Computed values

WNbTe₄ [P3̄m1], W-site Ta (Ta_W), 1 of 6 replaced / LDA / DOS within ~0.4 eV of EF 0.591 states/eV per atom